Computed values

harmonic transition-state theory on optB88-vdW//rev-vdW-DF2 predicts that H* elimination from adsorbed Ni(iPr-amd)2 to give Ni(CH₃CH(CH₂)NC(CH₃)NCH(CH₃)CH₃)(iPr-amd)* on Al/Ni-terminated NiAl(110) precovered with 2.4 CH₃/nm² (1.64 nm² cell, iPr-amd: N,N'-diisopropylacetamidinate) (remark: the same calculation in rev-vdW-DF2 missed its lab check on clean surfaces' barriers; DFT didn't follow the whole path; may be too fast, as any rise to the separated fragments isn't counted) has a log10 of the forward rate constant in s⁻¹ at 200 °C of 3.5, a log10 of the forward rate constant in s⁻¹ at 300 °C of 5.3 and a log10 of the forward rate constant in s⁻¹ at 400 °C of 6.5.